Calculated properties

elementary step Pt(CH3)2* + O* → Pt(CH2)(CH3)* + OH* on Pt(111); optB88-vdW//rev-vdW-DF2 (remark: this method puts whole depositions too far uphill); reaction energy with each species adsorbed separately -0.24 eV
Mo(110) with 0.9 O/nm² on the terrace, etch step *MoO + *O → MoO2(g) (the Mo is an adatom, and takes O from the terrace), in-plane supercell area: 1.12 nm2; r²SCAN+rVV10 (remark: not checked against measurements; other bonds change too; the open-shell product is less sure); ΔE_rxn including desorption of the products 6.63 eV; product desorption energy 6.52 eV; product desorption energy from the most stable adsorption geometry found 6.63 eV
amorphous Si3N4 with 4.3 NH2 and 4.3 NH per nm², reaction N-H* + RuCpEt(CO)2 → N-Ru(C5H5)(CO)2* + C2H6 (RuCpEt(CO)2 = dicarbonyl(cyclopentadienyl)(ethyl)ruthenium), 1.16 nm² cell; optB88-vdW//r²SCAN+rVV10 (remark: not checked against measurements; its edge-sharing tetrahedra may be unusually reactive; one patch of a glass that a learned potential made; the slab has a lower form); adsorbed-product state energy with respect to the isolated reactants 0.27 eV; overall energy change of reaction from isolated reactants to isolated products 0.68 eV; annealed-surface reaction energy, separated reactants to separated products 0.37 eV; desorption energy of the gaseous by-product 0.41 eV
clean TiN(100) surface, reaction AlHMe2 → C2H6Al* + H* (by C-H scission, on the surface's metal atoms; AlHMe2 = hydridodimethylaluminium), 1.16 nm² periodic slab model; optB88-vdW//r²SCAN+rVV10 (remark: not checked against measurements); adsorbed-product state energy with respect to the isolated reactants -1.16 eV
hydrogenated amorphous silicon carbide (a-SiC:H, 42 at.% H, Si40C44H60 cell), reaction Si-CH3 + HCl → Si-Cl + CH4 of one molecule with one Si-CH3 bond, attack at Si in 4-fold C coordination, breaking a typical 1.89 Å bond to C, which has 3 H and 1 Si nearest neighbors and bond angles of 111°, 111° and 112° with that bond; rev-vdW-DF2 on r²SCAN+rVV10 geometries (remark: the same calculation in r2SCAN+rVV10 missed its lab check on reaction energies; the glass is a bond-switching model); ΔE_rxn (vs. free molecule + empty glass, by-product removed to the gas phase, negative = favourable) -1.23 eV
the reaction SiH3I* → SiH2I* + H* on Si-terminated Mo3Si(110); RPBE//rev-vdW-DF2 (remark: not checked against measurements); reaction energy with each species adsorbed separately 0.42 eV
the reaction SiN(CH3)2* + H* → HN(CH3)2* + Si* on Si-terminated C54-TiSi2(111); RPBE//rev-vdW-DF2 (remark: not checked against measurements; the surface itself rearranges); reaction energy with each species adsorbed separately -0.12 eV
the reaction Al(CH3CH(CH2)CH3)3* + TiBr4* → Al(CH3CH(CH2)CH3)3Br* + TiBr3* on Al-terminated γ-TiAl(110); optB88-vdW//rev-vdW-DF2 (remark: this method puts whole depositions too far uphill); reaction energy with each species adsorbed separately 0.01 eV
the reaction SiCl2OCH(CH2N(CH3)2)(CH3)* → dmap* + SiCl2* on Si-terminated NiSi2(111), dmap: 1-dimethylamino-2-propoxide; r²SCAN+rVV10//rev-vdW-DF2 (remark: not checked against measurements); reaction energy with each species adsorbed separately 0.33 eV
amorphous SiO2 with 4.1×10¹⁴ OH/cm², reaction O-H* + Ru(tmm)(CO)3 → O-Ru(CO)3(tmm·H)* (Ru(tmm)(CO)3 = tricarbonyl(trimethylenemethane)ruthenium), 1.45 nm² periodic slab model; r²SCAN+rVV10 (remark: not checked against measurements; one patch of a glass that a learned potential made; the reference surface relaxed to a lower form; the slab has a lower form); adsorbed-product state energy with respect to the isolated reactants -1.12 eV
dissociation of adsorbed SiCl(CH3)2 into adsorbed Si(CH3)2 and Cl on W(110); optB88-vdW//rev-vdW-DF2 (remark: not checked against measurements); reaction energy with each species adsorbed separately -0.66 eV
amorphous TiO2 with 4.1 OH per nm², reaction O-H* + MoCl5 → O-MoCl4* + HCl at a full inhibitor layer of butanethiol (bound by BuSH + OH* → C4H9S* + H2O; 2.7 per nm²), 1.46 nm² cell; r²SCAN+rVV10 (remark: not checked against measurements; one patch of a glass that a learned potential made; other bonds change too); overall energy change of reaction from isolated reactants to isolated products 0.01 eV